First-principles data

When the (10-10) surface of TaN (P-62m) (ε-phase structure, 18.0 Å slab, relaxed in the 1×1 cell, cut between atomic planes 1.50 Å apart, with Ta and N outermost on one side and Ta on the other, on the side cut with Ta and N outermost, for the N atom 1.71 Å below the outermost atom) is calculated with r²SCAN (remark: r2SCAN probably overstates the clean faces' magnetism; may depend on the slab's thickness), the outward displacement from the ideal bulk position is 0.05 Å, the in-plane displacement from the bulk position is 0.05 Å, the net Bader charge is -1.70 e, the minimum N-Ta distance is 2.028 Å and the atomic magnetic moment is 0.01 μB.
When O2 Si1(10-10) (P3121, No. 152) (α-quartz structure, 17.0 Å slab, relaxed in the 1×1 cell, a corrugated cut whose sides interlock by 1.15 Å, with O outermost on both sides, on one of the slab's two faces, for the O atom 0.04 Å below the outermost atom) is calculated with r²SCAN (remark: the slab may have begun to change phase, so it may depend on the thickness; may depend on the slab's thickness), the outward displacement from the ideal bulk position is -0.06 Å, the in-plane displacement from the bulk position is 0.48 Å, the net Bader charge is -1.61 e and the minimum O-Si distance is 1.62 Å.
We ran r²SCAN on N2 O1 Si2(1 0 0) (Cmc21, No. 36) (sinoite structure, axes c < b < a, 17.8 Å slab, relaxed in the 1×1 cell, a cut that shares one atomic plane's atoms between the two sides, with O outermost on both sides, for the outermost O atom) (remark: may depend on the slab's thickness; the clean faces are a reconstruction, which may need heat to form; the slab may have begun to change phase, so it may depend on the thickness) and found that its outward displacement from the ideal bulk position is -0.58 Å, its in-plane displacement from the bulk position is 1.48 Å, its net Bader charge is -1.59 e and its minimum O-Si distance is 1.706 Å.
We ran r²SCAN on Ca1 O1(2 1 1) (Fm-3m, No. 225) (outermost Ca atom of a 15.6 Å thick slab, relaxed 1×1 surface cell, cleaved between atomic planes spaced 0.98 Å apart, both surfaces Ca/O-terminated) and found that its outward displacement from the ideal bulk position is 0.43 Å, its in-plane displacement from the bulk position is 2.12 Å, its net Bader charge is 1.43 e and its minimum Ca-O distance is 2.1 Å.
When the type-B ledge (close-packed, with a triangular microfacet as its riser) on the (111)-oriented surface of Ni (Fm-3m, No. 225) (7-fold coordinated Ni atom (neighbors within 2.94 Å) on the stepped (221) surface with 7.1 Å wide terraces and unreconstructed single-layer steps) is calculated with GGA-PBEsol, the displacement Δz from the ideal bulk site along the outward normal of the vicinal surface is -0.12 Å, the average bond length change relative to bulk is -1.9 %, the occupied d-band center relative to the Fermi level is -1.69 eV and the atomic magnetic moment is 0.74 μB.
When P1 Ta1(0 0 1) (I41md, No. 109) (NbAs structure type, 17.1 Å relaxed slab, surface cell 1×1, cleavage spacing 1.90 Å, Ta/P terminated faces, at the P-terminated surface the outermost P atom) is calculated with r²SCAN (remark: r2SCAN probably overstates the clean faces' magnetism; the clean faces are a reconstruction, which may need heat to form), the outward displacement from the ideal bulk position is 0.04 Å, the in-plane displacement from the bulk position is 0.00 Å, the net Bader charge is -1.04 e and the minimum P-Ta distance is 2.539 Å.
We ran GGA-PBEsol on the step edge parallel to [1-12] between (110) terraces of Ir (Fm-3m, No. 225) (10-fold coordinated Ir atom (neighbors within 3.25 Å) on the stepped (13 11 -1) surface with 13.3 Å wide terraces and unreconstructed single-layer steps) and found that its displacement Δz from the ideal bulk site along the outward normal of the vicinal surface is 0.03 Å, its average bond length change relative to bulk is -0.4 % and its occupied d-band center relative to the Fermi level is -3.40 eV.
We ran GGA-PBEsol on an A-step kink (close-packed edge, square microfacet) on (111) terraces of Co (Fm-3m, No. 225) (non-reconstructed (9 7 13) vicinal slab, 6.1 Å kink separation, 8.2 Å terrace width, mean for 10-coordinate cobalt atoms counting bonds up to 2.94 Å) and found that its displacement Δz from the ideal bulk site along the outward normal of the vicinal surface is 0.04 Å, its average bond length change relative to bulk is -0.2 %, its occupied d-band center relative to the Fermi level is -2.13 eV and its atomic magnetic moment is 1.68 μB.